Simulation summary

Task: estimate the SevenNet-l3i5 (machine-learned potential) result for tetragonal La$_2$ScAlO$_6$ (space group P4/mmm, tetragonal).
Answer: cell volume per atom 12 Å³/atom